First-principles data

m-HfO2(-111) surface with mixed hydroxylation, 2.3 bridging and 2.3 terminal OH per nm², reaction O-H* + HfCl4 → O-HfCl3* + HCl (first ligand exchange), 1.31 nm² cell by ωB97M-V//r2SCAN+rVV10 (remark: r2SCAN+rVV10 missed its lab check on barriers; a lower path may exist) => energy of the transition state above the separated reactants -1.97 eV, ΔE‡_rev (referenced to an intermediate) 1.28 eV